Simulation summary

5-atom Fe cluster on the bare m-HfO2(-111) surface, lowest flat-lying form by r2SCAN+rVV10 (remark: the flat form isn't level) => shortest Fe-Fe bond length in the cluster 2.24 Å, d_min(O_surf) 1.94 Å, net atomic charge summed over the cluster, Bader method 0.68 e, Σm_Hirshfeld over the cluster atoms (spin only) 15.9 Bohr magnetons, cluster/support interaction energy with the isolated cluster kept at its adsorbed geometry (positive for attraction) 6.57 eV
non-crystalline InGaZnO4, O atom (of a hydroxyl; neighbours In at 2.19 Å (which has 6 O), In at 2.27 Å (5 O); H at 0.981 Å; 0.98 Å from the defect) at interstitial H (charge -1; as a hydroxyl; nearest metals Ga at 2.4 Å, In at 2.5 Å, In at 2.7 Å, In at 2.9 Å and In at 3.1 Å) by r²SCAN (remark: such values missed their lab check; a learned potential made the glass; metals trap two of the electrons, and in HSE06 such forms are almost never as stable as charge +1; includes a lasting rearrangement of the glass) => electric quadrupole coupling constant C_Q of the O-17 nucleus -5.43 MHz, asymmetry ηQ of the quadrupole coupling tensor 0.51
Si0.5Ge0.5(100)-(2×1), initially with one H on each dimer atom, in which 3.3 H per nm² have been swapped for Br, 1.23 nm² cell by r2SCAN+rVV10 (remark: one random arrangement of the alloy; this method missed its lab check on level shifts) => change in vacuum level on surface modification, aligned to the potential in the slab interior 0.59 eV
clean (111) surface of copper, reaction CoCp2 → Co(C5H5)* + C5H5* (CoCp2 = bis(cyclopentadienyl)cobalt) at a full inhibitor layer of butanethiol (bound by BuSH → C4H9S* + ½ H2; 6.1 per nm²), less one molecule per cell,, 1.48 nm² cell, gas at 10 Pa by transition-state theory on rev-vdW-DF2//r2SCAN+rVV10 (remark: not checked against measurements; a surface atom is drawn up, over an unknown barrier; from a constrained structure, not a true saddle; with estimated vibrations) => log10 of the surface reaction rate constant relative to the adsorbed state, k in s⁻¹, T = 250 °C -25.0
corundum (aluminium oxide), Rh_Al center, net spin 2 μB at charge +2 and 1 μB at charge +1 by HSE06 (remark: such energies were too low in their lab check) => Eem for electron capture at q = +2 (vertical, if radiative) 6.81 eV, E_opt (vertical), hole photoionization to the valence band from charge +2 1.31 eV
CHCO adsorbate on Co(0001) by r2SCAN+rVV10//rev-vdW-DF2 (remark: the same calculation in rev-vdW-DF2 missed its lab check) => formation energy E_f with respect to gaseous CH4, H2O and H2 2.86 eV
wurtzite GaN in P63mc, Ti on Ga's site, net spin 0 μB at charge +1 and 1 μB at charge 0 by HISS (remark: this method missed its lab check) => trap level Et − Ev (+1/0) 2.96 eV, trap depth Ec − Et (+1/0) 1.10 eV
amorphous indium gallium zinc oxide with an atomic ratio of In:Ga:Zn = 2:1:2, O atom (neighbours Zn at 1.90 Å (which has 4 O), In at 2.13 Å (6 O), In at 2.15 Å (5 O); 3.86 Å from the defect) at an O vacancy holding one H (charge -1; as H on metal; the missing O was bonded to 3 In and 1 Ga; nearest metals Ga at 1.6 Å, In at 2.2 Å, In at 2.4 Å, In at 2.5 Å and Ga at 3.4 Å) by r²SCAN (remark: such values missed their lab check; a learned potential made the glass; it may ionize in a larger cell; metals trap two of the electrons, and in HSE06 such forms are almost never as stable as charge +1; includes a lasting rearrangement of the glass) => electric quadrupole coupling constant C_Q of the O-17 nucleus 4.57 MHz, asymmetry ηQ of the quadrupole coupling tensor 0.35
the gas-phase reaction HfCpCl3 → HfCl3 + Cp by a collision-limit estimate on r2SCAN-D4//PBE0-D3(BJ) (remark: not checked against measurements) => log10(k∞,max/s⁻¹) at 200 °C -24.6, log10(k∞,max/s⁻¹) at 300 °C -16.7, log10(k∞,max/s⁻¹) at 400 °C -11.2
amorphous Si3N4 with 4.3 NH2 and 4.3 NH per nm², reaction Ru(dmbd)(CO)3 → Ru(dmbd)(CO)2* + CO (Ru(dmbd)(CO)3 = tricarbonyl(2,3-dimethylbutadiene)ruthenium), 1.16 nm² cell by rev-vdW-DF2//r2SCAN+rVV10 (remark: not checked against measurements; its edge-sharing tetrahedra may be unusually reactive; one patch of a glass that a learned potential made; the slab has a lower form) => energy change of reaction from isolated reactants to adsorbed products 0.13 eV, reaction energy including product desorption, relative to the separated reactants 0.27 eV, reaction energy for desorption of the gaseous product 0.13 eV
thermal ALD of NiSi2 on Si-terminated NiSi2(111) from Ni(CO)4, then Si3H8, doses: 10 Pa for 2 s then 100 Pa for 10 s, with 5 s purges by a mean-field microkinetic model on r2SCAN+rVV10//rev-vdW-DF2 (worse than guessing on published processes) (remark: this model missed its lab check; growth from the precursor alone may be false; the model has no sink for the precursor's carbon, so any that stays limits growth; no sign that the precursor is stable) => ALD window upper limit (scan range 50–400 °C) 325 °C
1L-WS2 on 1L-MoS2 (R-type, AbA BcB), sites lettered from the bottom, anions in capitals, strained to a common lattice, in an applied vertical field D/ε0, positive upward, atoms held fixed by HSE06 on r2SCAN+rVV10 geometries (remark: not checked against measurements) => clamped-ion out-of-plane polarizability per unit area over ε_0 (derivative of the potential step with respect to the field) 10.10 Å
tetragonal P42/nmc phase of Hf0.5Zr0.5O2 with La (6.25% of cation sites) and Si (3.12% of cation sites), charge-balanced by vacancies on 1.56% of the O sublattice, stress-free, one quasi-random Zr15Hf14La2SiO63 cell by r²SCAN (remark: not checked against measurements) => calculated Eg (counting any defect levels) 4.57 eV
gas-phase oxidative addition MoCp2 + H2O → MoHCp2(OH) by transition-state theory with Eckart tunneling on ωB97M-V//ωB97X-D3(BJ) (remark: this method missed its lab check on rates; needs a change of spin, so may be far slower; may be far slower at low pressure) => base-10 logarithm of the high-pressure-limit probability of reaction per collision on the singlet potential energy surface at 100 °C -13.5, base-10 logarithm of the high-pressure-limit probability of reaction per collision on the singlet potential energy surface at 200 °C -11.8, base-10 logarithm of the high-pressure-limit probability of reaction per collision on the singlet potential energy surface at 300 °C -10.6, base-10 logarithm of the high-pressure-limit probability of reaction per collision on the singlet potential energy surface at 400 °C -9.7
gaseous MoCp, name: (cyclopentadienyl)molybdenum by PBE0-D3(BJ)//ωB97X-D3(BJ) => vertical ionization energy 6.13 eV, adiabatic ionisation potential (AIP) 5.79 eV
dissociation step SiClOCH(CH3)2(a) → CH3CH(CH3)O(a) + SiCl(a) on the Si-terminated C49-TiSi2(021) slab (bulk cell with a < c < b) by optB88-vdW//rev-vdW-DF2 (remark: the same calculation in rev-vdW-DF2 missed its lab check) => activation barrier relative to the adsorbed reactant 0.44 eV
amorphous indium-gallium oxide (1:2 In:Ga), O atom (neighbours Ga at 1.89 Å (which has 4 O), Ga at 1.94 Å (3 O), In at 2.23 Å (5 O), In at 2.24 Å (6 O); 2.74 Å from the defect) at an O vacancy (charge +1; the missing O was bonded to 3 Ga; nearest metals Ga at 1.8 Å, Ga at 2.3 Å, Ga at 2.7 Å, Ga at 2.9 Å and Ga at 3.0 Å) by HSE06 on r2SCAN geometries (remark: not checked against measurements; a learned potential made the glass; it may ionize in a larger cell; this form is never the stable one in HSE06) => ¹⁷O isotropic hyperfine coupling constant -72.5 MHz, oxygen-17 principal hyperfine parameter A of smallest magnitude -64.7 MHz, ¹⁷O hyperfine coupling Ayy (intermediate-magnitude principal value) -65.0 MHz, ¹⁷O hyperfine principal value (largest in magnitude) -87.7 MHz
hexagonal carborundum in P6_3mc, interstitial H at the threading edge (a-type) dislocation, 4H polytype, Burgers vector 1/3⟨11-20⟩, line along [0001], glide plane (1-100), lowest core structure found, one defect per 10.1 Å of line by r²SCAN (remark: this method missed its lab check in Si; may not be converged with the cell's size; a better reconstructed core would probably bind less) => defect–dislocation binding energy at midgap EF, q = -1 at the core and q = +1 in the bulk, positive for attraction 3.92 eV, dislocation binding energy of the defect with charge +1, positive if attractive 3.29 eV, dislocation binding energy of the defect with charge 0, positive if attractive 4.40 eV, dislocation binding energy of the defect with charge -1, positive if attractive 4.02 eV
aqueous-phase Si–N bond breaking by NH3 in silicon nitride modeled by the Si(NH2)2F-NHSiH3 cluster, 3 further explicit waters, etchant at 1 mol/L, associative path by ωB97M-V/SMD//B3LYP-D4 (remark: this method missed its lab check) => ΔG for forming the fourth intermediate, an adduct, from the isolated reactants at 25 °C 68.8 kJ/mol, free energy ΔG at 25 °C of transition state 5 (transfer of hydrogen) relative to the free reactants 69.7 kJ/mol, free energy of intermediate 5 (adduct) at 25 °C with respect to the separated reactants 64.1 kJ/mol, ΔG(TS6, Si–N cleavage) vs. separated reactants at 25 °C 72.7 kJ/mol, free energy of the product complex with respect to the isolated reactants at 25 °C 4.8 kJ/mol
neutral Co atom interacting with a neutral Br atom in vacuum, lowest electronic state found, relative to the separate atoms by scalar-relativistic MP2 (remark: not checked against measurements) => energy relative to the separated atoms at R = 0.4 Å 2916.4 eV, energy relative to the separated atoms at R = 0.45 Å 2064.3 eV, energy relative to the separated atoms at R = 0.5 Å 1511.0 eV, energy relative to the separated atoms at R = 0.6 Å 843.5 eV, energy relative to the separated atoms at R = 0.7 Å 490.4 eV, energy relative to the separated atoms at R = 0.8 Å 288.8 eV
aqueous conversion of [MoF3(OH)2(H2O)]⁻ (distorted octahedral, triplet) to [MoOF3(H2O)2]⁻ (octahedral, singlet), balanced by liquid water by ωB97M-V/SMD//B3LYP-D4 with no outer waters (remark: not checked against measurements) => standard Gibbs free energy change at 25 °C 42.7 kJ/mol
(2×1)-reconstructed Si(100) surface with each dimer atom capped by a single F, etch step (*O)(*Si)(*SiF)SiF + HF(g) → (*Si)(*SiF)SiF2···*OH (HF adding across the Si-O back bond; O inserted in one of its back bonds), 1.18 nm² cell by HSE06-D3(BJ)//r2SCAN+rVV10 with a CCSD(T) cluster correction (remark: r2SCAN+rVV10 missed its lab check on barriers) => activation energy from the adsorbed state 1.35 eV, relative TS energy (separated reactants = 0) 1.01 eV, reverse barrier height 0.50 eV
amorphous indium gallium zinc oxide with an atomic ratio of In:Ga:Zn = 4:1:1, O atom (bonded to 3 In; 3.76 Å from the defect) at an O vacancy holding one H (charge -1; as H on metal; the missing O was bonded to 3 In and 1 Zn; nearest metals Ga at 1.7 Å, In at 1.7 Å, In at 2.5 Å, In at 2.9 Å and Zn at 3.2 Å) by r²SCAN (remark: such values missed their lab check; a learned potential made the glass; metals trap two of the electrons, and in HSE06 such forms are almost never as stable as charge +1) => electric quadrupole coupling constant C_Q of the O-17 nucleus 5.86 MHz, asymmetry ηQ of the quadrupole coupling tensor 0.66
dissociation of adsorbed C2H2 into 2 adsorbed CH on Rh(111) at a N precoverage of 4.0 nm⁻², 1.01 nm² cell by rev-vdW-DF2 (remark: not checked against measurements) => ΔEr (each adsorbed species calculated separately) -0.14 eV
gas-phase reaction Ir(allyl) → Ir + allyl by r2SCAN-D4//ωB97X-D3(BJ) (remark: not checked against measurements; includes a large, rough spin-orbit shift) => BDE at 0 K 3.08 eV
amorphous indium-zinc oxide (2:1 In:Zn), O atom (neighbours In at 2.09 Å (which has 5 O), In at 2.16 Å (4 O), In at 2.19 Å (5 O), In at 2.24 Å (6 O); 3.03 Å from the defect) at an O vacancy (charge +1; the missing O was bonded to 1 In and 2 Zn; nearest metals Zn at 1.8 Å, In at 2.1 Å, Zn at 2.5 Å, In at 3.5 Å and In at 3.5 Å) by HSE06 on r2SCAN geometries (remark: not checked against measurements; a learned potential made the glass; this form is never the stable one in HSE06) => ¹⁷O isotropic hyperfine coupling constant -43.7 MHz, oxygen-17 principal hyperfine parameter A of smallest magnitude -27.1 MHz, ¹⁷O hyperfine coupling Ayy (intermediate-magnitude principal value) -27.3 MHz, ¹⁷O hyperfine principal value (largest in magnitude) -76.6 MHz
reaction W((CH3)3CN)2(N(CH3)2)2* → W((CH3)3CN)(N(CH3)2)2* + (CH3)3CN* on Si-terminated tetragonal WSi2(112) by r2SCAN+rVV10//rev-vdW-DF2 (remark: this method puts whole depositions too far uphill) => ΔEr (each adsorbed species calculated separately) -1.63 eV
the second transition state in the aqueous cleavage of the W-O bond of WO2(OH)-OWO2OH (a cluster model of WO3) by NH2OH (by its O), 3 further explicit waters, etchant at 1 mol/L, a path on which the metal first binds the new group; at this point: H transfer by B3LYP-D4/C-PCM => W–O_LG distance (LG: leaving group) 1.984 Å, unsigned wavenumber of the imaginary mode 581 cm^-1
clean (110) surface of tungsten, H2 adsorbed, 1.13 nm² cell by RPBE//r2SCAN+rVV10 (remark: not checked against measurements; the adsorbed molecule has a nearly broken bond) => energy change on adsorption of the intact molecule (negative if bound) -0.23 eV
cubic molybdenum in Im-3m, in shear on (001) along [100], other stresses relaxed by r²SCAN => elastic strain energy per atom at a shear strain of 1.4% 0.9 meV per atom, elastic strain energy per atom at a shear strain of 3.5% 6.1 meV per atom, elastic strain energy per atom at a shear strain of 7% 25.2 meV per atom, elastic strain energy per atom at a shear strain of 10.5% 56.9 meV per atom, elastic strain energy per atom at a shear strain of 14% 101.4 meV per atom, elastic strain energy per atom at a shear strain of 17.5% 158.4 meV per atom
nitrogen substituting for oxygen in amorphous indium gallium zinc oxide (In:Ga:Zn = 3:1:2), at an O site originally bonded to Ga at 1.95 Å, In at 2.08 Å, In at 2.19 Å, In at 2.27 Å, Fermi level at the conduction band minimum, against ½N2 and ½O2 by HSE06 (remark: a learned potential made the glass; not checked against measurements, and a related check on crystals missed; one site in one model) => defect formation energy, q = +1 4.67 eV, defect formation energy, q = -1 3.56 eV
gaseous CoOCl, name: chlorooxocobalt by ωB97X-D3(BJ) => Co Hirshfeld charge 0.57 e, O Hirshfeld charge -0.29 e, Cl Hirshfeld charge -0.28 e, Hirshfeld spin density on Co 2.90, Hirshfeld spin density on O 1.00, Hirshfeld spin density on Cl 0.10